Calculated properties

formula, symmetry, method, result
BaSm2MgO5, #127, r²SCAN, incompressibility 128 GPa
K2ZnI4, P21/m, r2SCAN+rVV10, magnetization M 0.00 μB/atom